| Crystal | Symmetry | Case | Functional | Remark | Result |
|---|---|---|---|---|---|
| antiferrodistortive strontium titanium trioxide | - | substitutional Hg impurity at the Ti site, spin-polarized, total moment 0 μB at charge state 0 and 1 μB at charge state -1, not the lowest-energy structure but a metastable one at charge state 0 | r2SCAN + one-dimensional multiphonon theory with HSE06 coupling | one charge is never the lowest (negative U); depends on the cell's size; may include a distortion of the host itself; such values missed their lab check badly, and real capture can be far faster | direct multiphonon electron capture cross-section at 300 K, charge state 0 1.3e-16 cm² |
| Cr at the (20-21)[1-210] symmetric tilt grain boundary of hcp Ru | - | solute on the roomiest Ru site, 0.72 nm² of boundary per solute atom | DFT-r2SCAN | this method missed its lab check | segregation energy relative to a substitutional site in bulk Ru (negative = favorable segregation) -0.16 eV |
| hafnium zirconate (HfZrO4) | Pc, no. 7 | substitutional La impurity at the Hf site, N↑ − N↓ equivalent to 2 μB at q = +1 and 1 μB at q = 0 | DFT-HSE06 | the same atoms are lower as another defect; such values missed their lab check | effective phonon energy at charge +1, +1/0 configuration coordinate 27 meV; reorganisation energy λ for q = 0, starting at the q = +1 equilibrium geometry 1.42 eV; mean number of phonons emitted (Huang–Rhys factor) on relaxing in charge state 0 from the charge +1 geometry 41; effective phonon energy at charge 0, +1/0 configuration coordinate 30 meV; photoluminescence linewidth at 0 K for recombination of a conduction-band electron with the defect in charge state +1 0.58 eV |
| amorphous InGaZnO4 of low density (4.75 g/cm³) | - | Ga atom (neighbours O at 1.78, 1.84, 1.86 and 1.97 Å; nearest metal Ga at 2.94 Å; 3.69 Å from the defect) at an O vacancy with one H 3.6 Å away (charge 0; as H on metal; the missing O was bonded to 1 In, 2 Ga and 1 Zn; the metals nearest to the vacant site are Ga at 1.8 Å, Zn at 2.7 Å, Ga at 3.0 Å, Ga at 3.4 Å and Ga at 3.7 Å) | LAK on r2SCAN geometries | not checked against measurements; a learned potential made the glass; the isotropic part lacks core polarization; this form is never the stable one in HSE06 | isotropic hyperfine parameter for ⁶⁹Ga 43.2 MHz; principal hyperfine parameter A_ii(⁶⁹Ga), smallest by absolute value 39.9 MHz; ⁶⁹Ga hyperfine principal value (intermediate in magnitude) 40.1 MHz; principal ⁶⁹Ga HFCC (largest in magnitude) 49.7 MHz |
| amorphous Ga-Zn oxide (Ga:Zn = 2:1) | - | O atom (bonded to 2 Ga and 1 Zn at 1.84 to 1.93 Å), defect-free, quenched sample 4 | HSE06 on r2SCAN geometries | such values missed their lab check; a learned potential made the glass | oxygen-17 quadrupolar coupling C_Q 5.74 MHz |
| a (111) superlattice of rock-salt MgO and BeO | - | 1 and 1 cation planes in turn, stress-free, space group R3, pseudocubic axes a ≤ b ≤ c | PBEsol on r2SCAN+rVV10 geometries | not checked against measurements; the rock-salt cell is probably only metastable; the structure is a saddle, not a minimum | mean Born dynamical charge of magnesium in the a direction 2.00 e; mean Born effective charge Z*_bb of Mg 2.00 e; mean Mg Born charge Z* parallel to the c axis 2.00 e; mean Born dynamical charge of beryllium in the a direction 2.07 e; mean Born effective charge Z*_bb of Be 2.07 e; mean Be Born charge Z* parallel to the c axis 2.07 e |
| α-AlF3(01-12) at its fivefold site | - | ligand transfer F* + SiCl(CH3)3 → Cl* + SiF(CH3)3, which hands Cl to a top Al atom (originally bonded to 5 F), 1.92 nm² cell | RPBE//r2SCAN+rVV10 | not checked against measurements; the ligand ends on another atom | reaction energy from the separated reactants to the separated products 0.07 eV; E_des of the gaseous product -0.15 eV |
| silanol-terminated SiO2 (α-cristobalite, (101) face) with 4.9 single ≡Si–OH sites per nm² | - | C atom (in C7H9O3Ru; bonded to H, 2 C and Ru; one of 2 alike) of the adsorbed product of the step O-Ru(EtCp)* + O3 → O-Ru(EtCpO3)* (earlier: Ru(EtCp)(dmpd) binds at O-H and loses dmpd as Hdmpd; dmpd = 2,4-dimethylpentadienyl), adsorption density 0.61 nm⁻² | PBEsol ΔSCF on r2SCAN+rVV10 geometries | not checked against measurements; the product may have lower forms | core-level C 1s binding-energy shift (relative to C bonded to H, 2 C and Ru in gaseous Ru(EtCp)(dmpd), C-C 1.43 Å, C-Ru 2.22 Å) 0.30 eV |
| A-lanthanum sesquioxide | - | Zr-Al pair (Zr_{La}–Al_{La}), charge state -1 | DFT-r2SCAN | such values missed their lab check, which had only other elements | mean initial-state La 3d binding energy shift of 2 atoms at 3.3 Å from the defect centre, relative to the pristine crystal -0.05 eV; mean initial-state La 3d binding energy shift of 2 atoms at 3.4 Å from the defect centre, relative to the pristine crystal 0.02 eV; initial-state La 3d core-level binding energy shift relative to the pristine crystal for an atom 4.8 Å from the defect center 0.12 eV |
| H2O adsorbed on Mo(321) precovered with 10.8 F per nm² | - | 1.11 nm² cell | rev-vdW-DF2 | - | q_ads (Bader) 0.05 e; adsorption-induced work function shift Δφ -0.67 eV; ω_max of the adsorbate (harmonic) 3727 cm^-1 |
| monoclinic HfO2 | P21/c | Sn on Hf's site next to Ta on Hf's site, charge 0, spin 1/2, about C1 symmetry, nucleus: Sn with 7 O at 2.05 to 2.44 Å, part of the defect and with the most spin | DD-PBE0 on HSE06 geometries | this charge is never the stable one; the isotropic part lacks core polarization | Fermi contact term of the ¹¹⁹Sn hyperfine interaction -23957 MHz; anisotropic part (A∥ − a)/2 of the ¹¹⁹Sn hyperfine interaction -58.7 MHz |
| amorphous In-Ga-Zn oxide (In:Ga:Zn = 2:1:2) | - | Ga atom (bonded to 4 O at 1.82 to 1.86 Å) (the higher in coupling of 2 such), defect-free, quenched sample 5 | DFT-r2SCAN | such values missed their lab check; a learned potential made the glass | ⁷¹Ga quadrupole coupling constant (C_Q) 13.5 MHz; EFG tensor asymmetry 0.67 |